Computed values

We ran r2SCAN with HSE06 band edges + a polaron self-interaction correction on hafnium replacing indium (HfIn) in ordered In0.25Al0.75P (space group P-43m) (ordered alloy) (remark: such peaks were too low in GaN; this method missed its lab check on levels) and found that its peak photon energy emitted if hole capture by the 0 charge state is radiative is 1.77 eV.
We ran r2SCAN with HSE06 band edges on tin replacing magnesium (SnMg) in ordered Mg0.125Zn0.875Se (space group F-43m) (ordered alloy) (remark: such peaks were too low in GaN) and found that its peak photon energy emitted if hole capture by the +1 charge state is radiative is 0.87 eV.
We ran r2SCAN with HSE06 band edges + a polaron self-interaction correction on Ca on Ti's site in tetragonal BaTiO3 (space group P4mm) (remark: the perfect host is probably unstable at 0 K; a charge may not be stable; such peaks were too low in GaN) and found that its peak emission energy E_em for electron capture at charge -1 (if radiative) is 1.92 eV.
We ran r2SCAN+rVV10 with HSE06 band edges on titanium replacing hafnium (TiHf) in CdI2-type hafnium disulfide (remark: such peaks were too low in GaN; this method missed its lab check on levels) and found that its peak photon energy emitted if hole capture by the -1 charge state is radiative is 1.21 eV.